B–H bond scission in adsorbed BH on Mo(110) with a B precoverage of 23.2 × 10^14 cm⁻², 1.12 nm² cell; r²SCAN+rVV10//rev-vdW-DF2 (remark: the same calculation in rev-vdW-DF2 missed its lab check on clean surfaces' barriers); activation barrier from the adsorbed reactant 0.15 eV; reverse activation barrier from the separately adsorbed products 0.71 eV; energy of the transition state less that on the clean surface, both relative to the gas -0.61 eV
amorphous In-Ga-Zn oxide (In:Ga:Zn = 1:3:2), O atom (bonded to 2 Ga at 1.80 to 1.82 Å), defect-free, quenched sample 7; r2SCAN meta-GGA (remark: such values missed their lab check; a learned potential made the glass); quadrupole coupling C_Q of ¹⁷O 5.93 MHz; field-gradient asymmetry η 0.71
low-density a-InGaZnO<sub>4</sub> model with ρ = 5.24 g·cm⁻³, O atom (bonded to 1 In, 2 Ga and 1 Zn; to 1 In, 1 Ga and 1 Zn without the defect; 3.36 Å from the defect) at an O vacancy holding one H (charge -1; as H on metal; the missing O was bonded to 1 In, 2 Ga and 1 Zn; nearest metals Zn at 1.6 Å, In at 2.0 Å, Ga at 2.3 Å, In at 3.2 Å and Ga at 3.4 Å); r2SCAN meta-GGA (remark: such values missed their lab check; a learned potential made the glass; it may ionize in a larger cell; metals trap two of the electrons, and in HSE06 such forms are almost never as stable as charge +1); quadrupole coupling C_Q of ¹⁷O -2.41 MHz; field-gradient asymmetry η 0.47
wurtzite AlN containing 8.33 at.% lutetium relative to total cations, (0001) film at -3% biaxial strain, one quasi-random Al44Lu4N48 cell, single domain; DFT-LDA (remark: not checked against measurements); piezoelectric constant e33 1.17 C/m²; piezoelectric constant e31 -0.79 C/m²; piezoelectric constant e15 -0.58 C/m²; piezoelectric constant e31,f of a clamped film -1.18 C/m²
gaseous Mo(NCMe), name: (acetonitrile)molybdenum; ωB97M-V//ωB97X-D3(BJ); ground-state spin multiplicity 5
4H-SiC(0001), with one OH on each top Si atom, MoF6 adsorbed, 0.98 nm² cell; HSE06-D3(BJ)//r²SCAN+rVV10 (remark: not checked against measurements; an electron probably moves on adsorption; its electronic state is in doubt; on the hexagonally stacked one of this polytype's two terraces); molecular adsorption energy (negative if bound) -0.27 eV
free-standing (010) slab of antipolar orthorhombic (Pbca) ZrO<sub>2</sub> with 4 cation layers, indexed on a 10.1 × 5.3 × 5.1 Å cell, bare; r²SCAN+rVV10 (remark: not checked against measurements); mean cation Bader charge in cation layer 1 (counted from the surface, mean of both faces) 2.59 e; mean cation Bader charge in cation layer 2 (counted from the surface, mean of both faces) 2.68 e
β-Si3N4(0001) with 6.0 NH2 and 6.0 NH per nm², band of the bend of NH bonded to two Si (one mode per cell) at the reacting site before the step N-MoF5* + NH3 → N-MoF4(NH2)* + HF (earlier: MoF6 binds at N-H and loses F as HF; one surface proton had also moved), 1.5 nm² cell; DFT (PBEsol) (remark: not checked against measurements); infrared intensity (per cell, field normal to the surface) 6.0 km/mol
gas-phase electron-impact dissociative ionization e + InF(NH<sub>2</sub>)<sub>2</sub> → InF(NH<sub>2</sub>)⁺ + NH<sub>2</sub> + 2e; ωB97M-V//ωB97X-D3(BJ) (remark: not checked against measurements); thermochemical threshold energy at 0 K 10.74 eV
ion-pair production in the gas phase (e + AsO(OH) → As(OH)⁺ + O⁻ + e); r²SCAN-D4//ωB97X-D3(BJ) (remark: not checked against measurements); thermochemical threshold energy at 0 K 12.65 eV
amorphous In-Ga-Zn-O (In:Ga:Zn = 3:2:1), O atom (bonded to 2 In, 1 Ga and 1 Zn; 3.71 Å from the defect) at an O vacancy (charge 0; the missing O was bonded to 3 In and 1 Ga; nearest metals Ga at 1.4 Å, In at 1.8 Å, In at 2.3 Å, In at 2.9 Å and Ga at 3.7 Å); r2SCAN meta-GGA (remark: such values missed their lab check; a learned potential made the glass; the structure isn't a minimum in HSE06); quadrupole coupling C_Q of ¹⁷O -2.49 MHz; field-gradient asymmetry η 0.63
cyclo[CCCH2CHCHCCH2CH] adsorbed on Rh(111); rev-vdW-DF2; net Bader charge on the adsorbate -0.50 e; work function change on adsorption (one adsorbate per 1.01 nm²) -0.99 eV; highest harmonic wavenumber of the adsorbate 2999 cm-1
bare W(110), (cyclopentadienyl)tris(dimethylamido)hafnium adsorbed on a full inhibitor layer of N,N-dimethylaniline (bound by PhNMe2 → C8H10N* + ½ H2; 2.0 per nm²), less one molecule per cell,, 1.48 nm² cell; transition-state theory on optB88-vdW//r²SCAN+rVV10 (remark: not checked against measurements; with estimated vibrations); Arrhenius activation energy of molecular desorption (250 °C) 1.84 eV; log10 of the rate constant of molecular desorption in s⁻¹ (150 °C) 2.0; log10 of the rate constant of molecular desorption in s⁻¹ (250 °C) 6.3; log10 of the rate constant of molecular desorption in s⁻¹ (350 °C) 9.1
bare TiO<sub>2</sub> anatase (101) surface, Cl atom (in Cl3MoO; bonded to Mo, and to Ti of the surface) of reacted MoOCl4 (split into Cl3MoO (on O and Ti) and Cl (on Ti)), coverage 0.86 per nm²; r²SCAN ΔSCF on r²SCAN+rVV10 geometries (remark: not checked against measurements; other products may be lower); core-level Cl 2p3/2 binding-energy shift (relative to Cl bonded to Mo in gaseous MoOCl4) -1.82 eV; initial-state part of the Cl 2p3/2 shift (relative to Cl bonded to Mo in gaseous MoOCl4) -0.71 eV; final-state (screening) part of the Cl 2p3/2 shift (relative to Cl bonded to Mo in gaseous MoOCl4) -1.11 eV
neutral complex [Zn(CH<sub>2</sub>N<sub>5</sub>)(OH)(H<sub>2</sub>O)<sub>2</sub>] in water, distorted tetrahedral, singlet, ligand bound by 1 ring N; ligand, in any protonation state: 5-aminotetrazolate; B3LYP-D4/C-PCM with no outer waters; bond length from Zn to the ligand's ring N 1.992 Å; bond length from Zn to hydroxide 1.884 Å; shortest bond length from Zn to water 2.087 Å; longest bond length from Zn to water 2.102 Å
fluorinated α-Al2O3(0001), with 15.3 bridging F per nm², after adsorbing 1.5 HF per nm², 1.37 nm² cell; r²SCAN+rVV10 (remark: a rebuilt layer, which a real surface needn't reach); mean Bader charge (added F bonded to 3 Al, with at least one of those over 0.6 Å above it) -0.93 e; mean F-Al bond length (added F bonded to 3 Al, with at least one of those over 0.6 Å above it) 1.948 Å
CH<sub>3</sub>C(CH<sub>2</sub>)(CH<sub>3</sub>)NH<sub>2</sub>* → CH<sub>3</sub>C(CH)(CH<sub>3</sub>)NH<sub>2</sub>* + H* on Ru(0001); r²SCAN+rVV10//rev-vdW-DF2 (remark: not checked against measurements); reaction energy (each species adsorbed separately) -0.37 eV
tetragonal BaPtSi<sub>3</sub> (space group I4mm), r2SCAN structure; DFT (PBEsol); mean Fermi velocity 7.05 ×10⁵ m/s
atomic Cl adsorbed on bare monoclinic WO3(001), coverage 0.92 per nm²; ωB97M-V//r²SCAN+rVV10 (remark: not checked against measurements); adsorption energy (negative if bound) -0.35 eV; adsorption energy (against half a free Cl2 molecule) 0.90 eV
initially bare Pt(110), after adsorbing 6.9 Cl per nm², 0.87 nm² cell; r²SCAN+rVV10 (remark: its electronic state is in doubt; r2SCAN+rVV10's magnetism here may be an artefact); mean Bader charge before the modification (surface Pt bonded to 1 Cl of the added atoms) -0.03 e; mean Bader charge after the modification (surface Pt bonded to 1 Cl of the added atoms) 0.17 e; mean length of the intact back bonds to Pt before the modification (surface Pt bonded to 1 Cl of the added atoms) 2.706 Å; mean length of the intact back bonds to Pt after the modification (surface Pt bonded to 1 Cl of the added atoms) 2.732 Å
oxygen vacancy near the interface of silicon (111) with SiO<sub>2</sub>, 2.2 Å into the amorphous SiO2 from interface 2, at a site bonded to 2 Si; HSE06 hybrid DFT (remark: one site in one model); net spin moment (charge state 0) 0.00 μB; shortest distance across the vacancy, Si-Si (charge state 0) 2.38 Å
polar orthorhombic (Pca21) HfO2, (011) film at -3% biaxial strain; DFT-LDA (remark: not checked against measurements); lattice constant a 5.027 Å; lattice constant b 4.992 Å; lattice constant c 4.988 Å
diamond (carbon), Se<sub>C</sub> center, in its lowest form at each charge; HSE06 hybrid DFT; change in formation energy at a hydrostatic volume change of -1.5% (charge 0) 572 meV; change in formation energy at a hydrostatic volume change of +1.5% (charge 0) -559 meV; change in formation energy at -2% biaxial strain in the (001) plane in the most favourable orientation (charge 0) 1208 meV; change in formation energy at +2% biaxial strain in the (001) plane in the most favourable orientation (charge 0) -1791 meV; change in formation energy at -1% strain under uniaxial stress along [110] in the most favourable orientation (charge 0) 208 meV
the gas-phase dissociative ionization e⁻ + TiCpCl → TiCl⁺ + Cp + 2 e⁻; ωB97M-V//ωB97X-D3(BJ) (remark: not checked against measurements; unsure, as CCSD(T) disagrees); thermochemical threshold energy at 0 K 11.51 eV